[GGA-PBEsol] Nb₂BC (Cmcm, #63): ΔEf = -0.7 eV per atom
[r²SCAN] HfSe2S (P21/m): ΔEf = -1.3 eV per atom
[r2SCAN+rVV10] LiTlMgZnS₄ (I4̄, #82): ΔEf = -1.0 eV per atom
[r²SCAN] CdZnS₂ (Pna2₁, #33): ΔEf = -0.9 eV per atom
[r2SCAN+rVV10] Sr5Ta6O20 (Cm): ΔEf = -3.3 eV per atom
[r2SCAN+rVV10] Zn₂TaN₃ (Cmc2₁, #36): ΔEf = -0.7 eV per atom
[r2SCAN+U] Co3O4 (Fd-3m): ΔEf = -1.3 eV per atom; vs experimental value: formation enthalpy = -910 kJ/mol, or -1.35 eV/atom (298 K)
[r2SCAN+rVV10] Nb14C6NTe7Se7 (P3): ΔEf = -0.8 eV per atom
[r²SCAN] LaRhGe (P4/nmm): ΔEf = -0.9 eV per atom
[r²SCAN] Sc₂IF₅ (Cmmm, #65): ΔEf = -3.8 eV per atom
[GGA-PBEsol] Co₃CuGe₄ (Pm, #6): ΔEf = -0.2 eV per atom
[r²SCAN] Pd₁₂Tl₄B (Cmmm, #65): ΔEf = -0.3 eV per atom
[r²SCAN] MgSi₂B₁₂ (Pbam, #55): ΔEf = -0.1 eV per atom
[r²SCAN] parakeldyshite (Na2ZrSi2O7) (P-1): ΔEf = -3.0 eV per atom; vs experimental value: formation enthalpy = -865.93 kcal/mol (298 K)
[r2SCAN+rVV10] Cd₂OF₂ (Ibca, #73): ΔEf = -2.0 eV per atom
[HSE] SrGeAs2 (I-42d), no spin: ΔEf = -0.6 eV per atom
[r2SCAN+U] BiCr₈TiSn₇As₇O₄₈ (C2, #5): ΔEf = -1.9 eV per atom
[r²SCAN] LaAg2Cd8In (I41/amd): ΔEf = -0.2 eV per atom
[r²SCAN] TiSn₃O₅ (Pmc2₁, #26): ΔEf = -2.0 eV per atom
[r2SCAN+rVV10] Rb₂Zr₃Pd₉P₇ (P6̄, #174): ΔEf = -0.8 eV per atom
[r2SCAN+rVV10] Na₂Th₂Ir₅Si₅ (P4/mmm, #123): ΔEf = -0.9 eV per atom
[r²SCAN] LiCu₂SbO₄ (C2/c, #15): ΔEf = -1.3 eV per atom
[r²SCAN] Ni₃Ga₂GeSi₃ (Cmce, #64): ΔEf = -0.3 eV per atom
[r²SCAN] Li6UZr2N6 (P-31m): ΔEf = -1.2 eV per atom